an adatom of Al on free-standing monolayer 1T-ZrS2 by HSE06 (remark: such sites, shapes and spins missed their lab check) -> perpendicular height of the Al atom above the sheet's outermost atomic plane for q = +1 1.67 Å, q_Bader(Al), charge state +1 1.02 e
Al atom adsorbed on the surface of a freestanding 1T-ZrSe₂ monolayer by HSE06 (remark: such sites, shapes and spins missed their lab check) -> perpendicular height of the Al atom above the sheet's outermost atomic plane for q = +1 1.69 Å, q_Bader(Al), charge state +1 0.94 e